Simulation summary

thallium nickelate (TlNiO3) (R3, No. 146) by r2SCAN+U+rVV10 -> maximum local moment m_max 1.51 Bohr magnetons, μ_0M 0.22 T, E(lowest non-FM order) − E(FM) 21.4 meV per magnetic atom
KNaPdO2 (Imm2, No. 44) by r2SCAN+rVV10 -> V/N 14.5 Å³ per atom